Calculated properties

r2SCAN+rVV10 predicts that atomic N adsorbed on Si(111), with one OH on each top Si atom (coverage 0.87 per nm²) (remark: a self-trapped state could be lower; the gap nearly closes, so it's sensitive to the cell and method; an idealized termination; a bond of the surface opens; some Bader basins are ill defined) has a sum of the net atomic Bader charges over the adsorbate of -2.37 e.
transition-state theory on ωB97M-V//r2SCAN+rVV10 with a CCSD(T) cluster correction predicts that the reaction O-V(NMe2)3* + H2O + H2O → O-V(NMe2)2(OH)* + HNMe2 + H2O (co-reactant's ligand exchange; following O-H* + V(NMe2)4 → O-V(NMe2)3* + HNMe2; the grafted V is bonded to one O of the surface) on silanol-terminated SiO₂(101) in the α-cristobalite structure, αOH = 4.9 OH/nm² (single silanols only) (cell cross-section 1.63 nm² parallel to the surface) (remark: r2SCAN+rVV10 missed its lab check on barriers; the products lie above the transition state; the reference surface isn't in its lowest form; the reference surface relaxed to a lower form) has a log10(k/s⁻¹) from the adsorbed state at 100 °C of 5.5, a log10(k/s⁻¹) from the adsorbed state at 200 °C of 6.3, a log10(k/s⁻¹) from the adsorbed state at 300 °C of 6.9 and a log10(k/s⁻¹) from the adsorbed state at 400 °C of 7.2.
r2SCAN+rVV10 gives single Y atom on freestanding monolayer 1H-MoSe₂ with one Mo and three adjacent Se atoms removed from the upper face (transition state for permeation through the layer) an energy cost of deforming the sheet of 1.78 eV.
r²SCAN gives Hf on La's site next to interstitial H in hexagonal La2O3 in P-3m1 (in its lowest form at each charge) (remark: not checked against measurements) an algebraically smallest eigenvalue of Pij, the elastic dipole tensor, in the 0 charge state (positive if the crystal expands) of -4.8 eV, a second-largest principal component of the elastic dipole tensor for charge state 0 (positive if the defect expands the lattice) of -2.5 eV and a maximum eigenvalue of the elastic dipole tensor Pij for q = 0 (positive = expansive) of 2.7 eV.
optB88-vdW//rev-vdW-DF2 predicts that the reaction Al(Me-amd)(CH3)* → Al(CH3)* + Me-amd* on Al/Cu-terminated η2-CuAl(001) (axes b < c < a) (Me-amd: N,N'-dimethylacetamidinate) (remark: this method puts whole depositions too far uphill) has a reaction energy at infinite separation of the adsorbed species of 0.51 eV.
r²SCAN predicts that a Bi atom occupying a Nb lattice site (Bi_Nb) in niobium carbide in Fm3̄m has a QTAIM atomic charge q(Bi) of 1.47 e, a local magnetic moment on Bi of 0 Bohr magnetons, a V_rel of 9.6 Å3 and a d_min(Bi-C) of 2.34 angstrom.
r²SCAN predicts that an In atom (bonded to 6 O; 2.42 Å from the defect) at interstitial H (charge +1; as a hydroxyl; nearest metals In at 2.4 Å, In at 2.6 Å, Ga at 2.8 Å, In at 2.8 Å and In at 3.0 Å) in a-In-Ga-O (cation ratio In:Ga = 3:1) (remark: such values missed their lab check, which had only other elements; a learned potential made the glass; includes a lasting rearrangement of the glass) has a QCC C_Q for In-115 of -167 MHz and an asymmetry parameter η of the electric field gradient tensor of 0.15.
r²SCAN predicts that an Ir atom occupying a Si lattice site (Ir_Si) in zinc-blende GeSi in F4̄3m (ordered compound, not a random alloy, M_tot(q = 0) = 1 μB, M_tot(q = -1) = 0 μB) (remark: the same atoms are lower as another defect; the spin is unsure; the carrier changes its orbital on the way; from an extrapolated curve; such barriers missed their lab check, and real ones can be far lower) has a classical thermal barrier for hole capture from the 1D configuration-coordinate model, starting charge state -1 of 0.61 eV.
HSE06 ΔSCF on r2SCAN+rVV10 geometries predicts that a C atom (in C2H6N; bonded to 3 H and N; one of 2 alike) of the adsorbed product of the step Hf(NMe2)4 → Hf(NMe2)3* + NMe2* on bare β-Ga2O3(010) (coverage 0.73 per nm²) (remark: not checked against measurements; the surface is metastable, as it has a lower form; the product may have lower forms) has a C 1s binding-energy shift relative to gas-phase Hf(NMe2)4 (C bonded to 3 H and N), averaged over 8 atoms of this kind of 0.30 eV.
HSE06-D3(BJ)//r2SCAN+rVV10 predicts that the reaction Hf(Me2amd)3* + F* → Hf vacancy + HfF(Me2amd)3(g) (Me2amd = N,N'-dimethylacetamidinate) at a top Hf atom (originally bonded to 6 F; already out on the surface, 6.3 Å from its lattice site) on fluorinated m-HfO₂(1̄11) with 18.3 F/nm² (1.31 nm² supercell with the surface rebuilt) (remark: not checked against measurements; the surface has many rebuilt forms, and lower ones may exist; the surface is metastable, as it has a lower form) has a desorption energy of the etching product of 4.05 eV.
rev-vdW-DF2 gives the reaction HCOOH* → COOH* + H* on Rh(111) precovered with 2.5 Me-amd per nm² (1.57 nm² cell, Me-amd: N,N'-dimethylacetamidinate) (remark: this method missed its lab check on clean surfaces' barriers; the barrier may be too high, as the path starts above the reactants' lowest state) an intrinsic activation energy of the surface step, from the adsorbed reactant of 0.40 eV and an Ea of the reverse step, with the products adsorbed apart as the reference of 1.11 eV.
r2SCAN with a full core hole gives an O atom (neighbours Ga at 1.84 Å (which has 4 O), Ga at 1.86 Å (4 O), Zn at 2.01 Å (5 O)) in a-InGaZnO (In:Ga:Zn = 2:3:1) (defect-free, melt-quenched sample 3, broadened by 1 eV, energy scale aligned to the experimental peak of ZnO) (remark: such values missed their lab check; a learned potential made the glass) a X-ray absorption onset E_onset at the O K edge (0.25 Mb criterion) of 532.46 eV, an O K-edge XAS intensity-weighted average energy (IWAE, 528–548 eV) of 538.82 eV, an O K-edge XAS peak position (1st of 3 peaks) of 534.0 eV, an O K-edge absorption peak energy (2nd of 3 peaks) of 537.4 eV and a hν at O K-edge XAS peak 3 of 3 of 544.8 eV.
LAK ΔSCF on r2SCAN geometries predicts that a Ga atom (with a share of the trapped electrons; neighbours O at 1.89, 1.94 and 2.01 Å; nearest metal Ga at 2.56 Å; 1.5 Å from the defect) at an O vacancy holding one H (charge -1; as H on metal; the missing O was bonded to 3 Ga and 1 Zn; nearest metals Ga at 1.5 Å, Ga at 1.8 Å, Zn at 2.2 Å, Ga at 2.4 Å and Zn at 3.4 Å) in a-InGaZnO (In:Ga:Zn = 1:4:1) (remark: not checked against measurements; a learned potential made the glass; it may ionize in a larger cell; metals trap two of the electrons, and in HSE06 such forms are almost never as stable as charge +1; without the cell's charged background, about 0.2 eV higher per unit of positive charge) has a Ga 2p XPS binding energy shift vs. the mean over Ga atoms in the defect-free film of -0.79 eV.
ωB97M-V/C-PCM//B3LYP-D4 gives Ga–N bond cleavage in GaCl₂(H₂O)-NHGa(OH)₂(H₂O) (a cluster model of GaN) by HF in aqueous solution (1 M etchant, 3 more waters treated explicitly, bond from the metal to the incoming group forms first) (remark: this method missed its lab check; the metal has fewer neighbors than in many solids, so may react far more easily than its film; the metal may hold too few waters; ωB97M-V's barriers on metals are below measured ones; forms with a further bridge, which can be much lower, were left out) a Gibbs energy of activation at 25 °C taken as the largest increase from the reactants or any preceding minimum of 42.7 kJ mol⁻¹ and a log10 k (Eyring, per bond, k in s⁻¹, 25 °C, 1 M etchant) of 5.3.
harmonic transition-state theory on optB88-vdW//rev-vdW-DF2 gives the reaction AlH2(Cp)* → AlH2* + (Cp)* on Al-terminated Ni2Al3(10-11) (remark: the same calculation in rev-vdW-DF2 missed its lab check on barriers; an earlier saddle may be higher; no saddle was found on the path) a log10 of the backward rate constant in site⁻¹ s⁻¹ at 300 °C and unit coverages of 7.4 and a log10 of the probability of reaction per surface impingement from the gas at 300 °C of 0.0.
harmonic transition-state theory on rev-vdW-DF2 predicts that the reaction Mo((CH3)3CN)2(N(CH3)2)2* → Mo((CH3)3CN)2(N(CH3)2)* + N(CH3)2* on Si-terminated tetragonal MoSi2(112) precovered with 4.8 Cl per nm² (1.65 nm² of surface per periodic cell) (remark: this method missed its lab check on clean surfaces' barriers; the surface itself rearranges; the layer rearranges into a higher form than its reference, and a lower one may exist; may be too fast, as any rise to the separated fragments isn't counted) has a base-10 logarithm of the forward reaction rate constant in s⁻¹ at 200 °C of 0.6, a base-10 logarithm of the forward reaction rate constant in s⁻¹ at 300 °C of 2.7 and a base-10 logarithm of the forward reaction rate constant in s⁻¹ at 400 °C of 4.1.